* zirconium dioxide (space group No. 29), W-on-Zr substitution: the study of a defect in HSE06 (with r2SCAN's lattice and size correction) donor level below the CBM (HSE06) 2.17 eV, HSE06 defect acceptor level above the VBM 4.59 eV, HSE06 energy separation between the deepest defect level and the nearest band edge 2.55 eV
* calcium gallate (space group No. 33), Sb-on-Ca substitution: a hydrogen-like model (on r2SCAN's band mass) (remark: a hydrogen-like estimate) donor level below the CBM (HSE06) 0.04 eV
* forsterite (magnesium orthosilicate), Mg on the Si site: the study of a defect in HSE06 (on r2SCAN's structures) donor level below the CBM (HSE06) 5.99 eV, HSE06 defect acceptor level above the VBM 1.51 eV, HSE06 energy separation between the deepest defect level and the nearest band edge 2.53 eV
* BaTa2O6 (space group P-31m), Lu on Ba's site: the study of a defect in HSE06 (with r2SCAN's lattice and size correction) donor level below the CBM (HSE06) 1.24 eV, HSE06 defect acceptor level above the VBM 4.73 eV, HSE06 energy separation between the deepest defect level and the nearest band edge 1.24 eV